Task: estimate the r2SCAN+SOC result for InLa2Si2 (Pbam) (r²SCAN geometry, c < a < b setting).
Answer: ballistic conductance per unit area across the (111) plane 0.291 ×10¹⁵ S/m²

Q: What does r2SCAN+rVV10 give for the reaction Si-N + H2O → Si-OH + H-N of one molecule with one Si-N bond in amorphous Hf2Si2O5N2 (at one 1.69 Å bond picked for a low transition state, with the attacked Si bonded to 3 O and 1 N, and the leaving N to 1 Si and 3 Hf at angles of 95°, 97° and 138° to the bond) (remark: barely checked against measurements; a learned potential made the glass; other bonds change too; probably about 0.2 eV too low, to judge by coupled cluster on molecules; the search is unsure in glasses with a metal; includes the molecule's move from another atom, where it may react more easily; the attacked bond doesn't fully break)?
A: The ETS − E(lowest state of the molecule beside the bond) is 0.81 eV.

Task: estimate the PBEsol ΔSCF on HSE06 geometries result for an In atom (bonded to 5 O at 2.04 to 2.27 Å; 2.3 Å from the defect's centre; 3.4 Å into the amorphous InGa3Zn2O8 from the interface) at an O vacancy (charge +2; 4.1 Å into the amorphous InGa3Zn2O8 from the interface) in a stack of amorphous HfO2 on amorphous InGa3Zn2O8 (remark: atoms' shifts narrowly missed their lab check; one small model of the interface; includes a wider rearrangement of the stack; atoms move off their sites).
Answer: In 3d binding energy shift relative to the average inside the defect-free amorphous InGa3Zn2O8 0.82 eV, ΔE_init(In 3d) relative to the mean binding energy inside defect-free a-InGa3Zn2O8 0.86 eV and screening contribution to the In 3d binding-energy shift with respect to the average inside the a-InGa3Zn2O8 without the defect -0.04 eV

Q: What does r2SCAN+rVV10 give for a surface O atom (bonded to Hf, and to Mo of the adsorbate; accepting an H bond from O; 0.1 Å above the adsorbate-free surface's top heavy atom) beside the adsorbed product of the step O-H* + MoO2Cl2 → O-MoO2Cl* + HCl on hydroxylated (-111) surface of monoclinic HfO2 with 2.3 terminal and 2.3 bridging OH groups per nm² (adsorbed at a surface density of 0.76 × 10¹⁴ per cm²) (remark: the product may have lower forms)?
A: The O-Hf bond distance is 2.20 Å, the bond length between surface O and adsorbate Mo is 1.78 Å and the d(H···A) of the H-bond accepted from O is 2.10 Å.

Q: What does HSE06 give for arsenic substituting for silicon paired with fluorine at an interstitial site (As(Si)–F(i)) in alpha-quartz SiO2 (P3_221) (charge -1, spin 1/2, about C1 symmetry, nucleus: Si with 4 O at 1.60 to 1.63 Å, 3.07 Å from the atom with the most spin) (remark: this charge is never the stable one)?
A: The N↑ − N↓ in the atom's Voronoi cell is 0.006 electrons, the s-orbital spin population in the atom's PAW sphere is 0.001 electrons, the site-projected net spin of p character (PAW sphere) is 0.003 electrons and the Nd↑ − Nd↓ in the atom's PAW sphere is 0.003 electrons.

Q: What does LAK on r2SCAN geometries give for an In atom (neighbours O at 2.05, 2.08, 2.12, 2.25 and 2.47 Å; nearest metal Zn at 2.94 Å; 6.4 Å from the defect) at an O vacancy holding one H (charge 0; as H on metal; the missing O was bonded to 3 In and 1 Zn; nearest metals Zn at 1.9 Å, In at 2.5 Å, Zn at 2.6 Å, In at 2.6 Å and In at 2.8 Å) in amorphous phase of In-Ga-Zn-O with 5:1:6 cation stoichiometry (remark: not checked against measurements; a learned potential made the glass; the structure isn't a minimum in HSE06; it may ionize in a larger cell; the isotropic part lacks core polarization; this form is never the stable one in HSE06)?
A: The isotropic hyperfine constant A_iso of ¹¹⁵In is 107 MHz, the smallest-magnitude principal value of the ¹¹⁵In hyperfine tensor is 105 MHz, the ¹¹⁵In A-tensor principal value (middle by absolute value) is 107 MHz and the principal value of A(¹¹⁵In) with the largest magnitude is 109 MHz.

Q: What does LAK give for Pd2YSi (Pnma) (structure relaxed with r2SCAN, axes chosen so that a > b > c)?
A: The average carrier speed at the Fermi level is 3.58 ×10⁵ m/s.

Task: estimate the RPBE ΔSCF on r2SCAN+rVV10 geometries result for a surface Ru atom (bonded to 6 Al and 4 Ru, and to Cl of the adsorbate; 0.1 Å above the adsorbate-free surface's top heavy atom; one of 3 alike) beside intact adsorbed MoOCl4 on pristine RuAl (110) facet (adsorbed at a surface density of 1.00 × 10¹⁴ per cm²) (remark: its lab check passed, but had no case like this; its calibration, in a metal, may not carry over; at best metastable, as a reacted form is lower).
Answer: Ru 3d5/2 core-electron binding energy (CEBE) from EF on a scale anchored to one measured line 278.76 eV

Task: estimate the rev-vdW-DF2 result for N2H4 adsorbed on Ru(0001) precovered with 0.6 cymene per nm² (1.59 nm² cell, cymene: p-cymene) (remark: this method missed its lab check on clean surfaces).
Answer: surface binding energy of the adsorbate, Eb (negative if bound) -1.47 eV

Q: What does HSE06 give for interstitial Na in 4H-SiC (P63mc) (in the lowest form on its migration path) (remark: not checked against measurements)?
A: The relaxation volume ΔV_rel of the +1 charge state, Fermi energy at the valence band edge is 10.9 Å³ and the Ω_rel for q = +1 with EF at the conduction-band minimum is 11.3 Å³.

Task: estimate the HSE06 on r2SCAN geometries result for an interstitial Na atom in a-SiC:H with 42% H (q = +1 e, Fermi level in mid-gap, arithmetic mean over the global-minimum sites of the cells) (remark: not checked against measurements; the glass is a bond-switching model).
Answer: solution energy relative to a free Na atom -0.92 eV

Task: estimate the CCSD(T)//ωB97X-D3(BJ) result for the gas-phase dissociative electron attachment e⁻ + In(NMe2) → In + NMe2⁻ (remark: not checked against measurements).
Answer: thermochemical threshold at 0 K 2.02 eV

Q: What does r2SCAN give for P21/c monoclinic Hf0.5Zr0.5O2 with 12.5% Gd and 6.25% Ti cation-site substitution and 3.12% compensating O-site vacancies (zero stress, one Hf13Zr13Gd4Ti2O62 special quasirandom structure (SQS)) (remark: not checked against measurements)?
A: The shortest lattice parameter of the pseudocubic cell is 5.185 Å, the bpc (apc ≤ bpc ≤ cpc) is 5.236 Å and the length of the longest pseudocubic cell edge is 5.315 Å.

Task: estimate the rev-vdW-DF2 result for Ta((CH3)3CNH)(NH2) adsorbed on N-terminated ε-TaN(10-11) (remark: this method missed its lab check).
Answer: ΔE_form (ref. Ta(s), CH4(g), NH3(g), H2(g)) -0.09 eV

Task: estimate the transition-state theory on optB88-vdW//r2SCAN+rVV10 result for bis(tert-butylimido)bis(dimethylamido)molybdenum adsorbed on a full inhibitor layer of acetylacetone (enol) (bound by Hacac + OH* → C5H7O2* + H2O; 3.6 per nm²), less one molecule per cell, on amorphous Al2O3 with 7.2 OH per nm² (1.11 nm² cell, gas at 10 Pa) (remark: not checked against measurements; crowded by its periodic images; one patch of a glass that a learned potential made; the slab has a lower form; with estimated vibrations).
Answer: base-10 logarithm of the equilibrium fractional coverage of the intact adsorbate at 250 °C, without reactions -2.6

Task: estimate the r2SCAN+rVV10 result for La-doped wurtzite Al0.83Sc0.17N with La on 4.17% of cation sites (zero stress, one Al38Sc8La2N48 special quasirandom structure (SQS)) (remark: this method missed its lab check).
Answer: ε∞ perpendicular to c 4.86 and high-frequency dielectric constant parallel to the c axis 4.99

Task: estimate the ωB97M-V/SMD//B3LYP-D4 result for the aqueous cleavage of the Si-C bond of Si(OH)3-C2H5 (a cluster model of a low-k film, as made or after a plasma) by HF (3 additional explicit water molecules, 1 M etchant, associative mechanism) (remark: this method missed its lab check).
Answer: reactant complex (RC) electronic energy relative to infinitely separated reactants -40.2 kJ mol⁻¹, ΔEel(separated reactants → TS1, Si–F formation + H transfer) 13.1 kJ mol⁻¹, electronic energy of the adduct intermediate relative to the separated reactants -3.0 kJ mol⁻¹, electronic energy of TS2 (Si-C bond cleavage and H transfer) relative to the separated reactants 103.8 kJ mol⁻¹ and ΔE_elec of the product complex vs. separated reactants -148.1 kJ mol⁻¹

Task: estimate the HSE06 ΔSCF on r2SCAN+rVV10 geometries result for a surface Si atom (bonded to 3 Si, and to N of the adsorbate; 0.3 Å below the adsorbate-free surface's top heavy atom) beside intact adsorbed NMe3 on pristine p(2×2)-reconstructed Si(100) with buckled dimers (adsorbed at a surface density of 0.85 × 10¹⁴ per cm²).
Answer: Si 2p3/2 BE (vs. E_vac of the adsorbate-free surface, one-point calibration to experiment) 105.11 eV and Si 2p3/2 core-level shift with respect to the substrate line 0.82 eV

Q: What does r2SCAN+rVV10 give for the band of the Hf-N stretch of N bonded to two C and Hf (mixed with the rock of CH3 bonded to N; skeletal bend at N bonded to two C and Hf; the 2nd highest in wavenumber of 3 such; one mode per cell) at the reacting site after the step O-H* + Hf(NEtMe)4 → O-Hf(NEtMe)3* + HNEtMe on dimerized Ge(100)-(2×1) slab with one Ge–OH and one Ge–H bond per dimer (all Ge–OH on the same side of the row) (1.3 nm² supercell) (remark: the product may have lower forms)?
A: The bond length averaged over the stretching bonds is 2.048 Å, the bond-parallel Cartesian force constant k∥ between the two bonded atoms is 16.9 eV/Å² and the weight of the assigned motion in the band is 33 %.

Q: What does r2SCAN+rVV10 give for the reaction Ru(tmm)(CO)3 → Ru(tmm)(CO)2* + CO (Ru(tmm)(CO)3 = tricarbonyl(trimethylenemethane)ruthenium) at a full inhibitor layer of (dimethylamino)trimethylsilane (bound by SiMe3(NMe2) + H* → SiC3H9* + C2H7N; 2.8 per nm²), less one molecule per cell, on Cu2O(100) with a bridging OH density of 5.6 nm⁻², as a model of the native oxide on Cu (1.43 nm² surface unit cell)?
A: The Ru–O distance between the reacting atoms in the transition state is 2.89 Å and the Ru–C distance between the reacting atoms in the transition state is 3.05 Å.

Q: What does RPBE on rescaled rev-vdW-DF2 geometries give for a single hafnium atom substituted into the rhodium lattice 4.3 Å beneath the (111) face (remark: the same calculation in rev-vdW-DF2 missed its lab check on pure metals)?
A: The E_sub (Hf replacing Rh, solid Hf and Rh as references) is -2.36 eV.

Q: What does r2SCAN ΔSCF give for a Zn atom (with a share of the trapped electrons; neighbours O at 1.87 and 1.95 Å; nearest metal Ga at 2.51 Å; 1.34 Å from the defect) at an O vacancy (charge 0; the missing O was bonded to 2 Ga and 1 Zn; nearest metals Zn at 1.3 Å, Ga at 1.6 Å, Ga at 1.7 Å, Ga at 3.5 Å and In at 3.8 Å) in a-InGaZnO4 at a low density of 4.75 g/cm³ (remark: not checked against measurements; a learned potential made the glass)?
A: The Zn 2p XPS binding energy shift vs. the mean over Zn atoms in the defect-free film is 0.50 eV.

Task: estimate the r2SCAN result for CsCl-type PdCa (Pm-3m) (r2SCAN-optimized geometry).
Answer: average carrier speed at the Fermi level 8.09 ×10⁵ m/s

Task: estimate the transition-state theory on optB88-vdW//r2SCAN+rVV10 result for the reaction AlMe3 → AlMe2* + Me* (AlMe3 = trimethylaluminium) at a full inhibitor layer of acetic acid (bound by AcOH → C2H3O2* + ½ H2; 6.7 per nm²), less one molecule per cell, on bare Cu(111) slab (1.48 nm² supercell, gas pressure 10 Pa) (remark: not checked against measurements; from a constrained structure, not a true saddle; the inhibitors move aside, over an unknown barrier; the true top may be higher; with estimated vibrations).
Answer: common logarithm of the net per-site reaction rate in s⁻¹ at 150 °C, competition from other reactions ignored 1.6, common logarithm of the net per-site reaction rate in s⁻¹ at 250 °C, competition from other reactions ignored 1.3 and common logarithm of the net per-site reaction rate in s⁻¹ at 350 °C, competition from other reactions ignored 1.1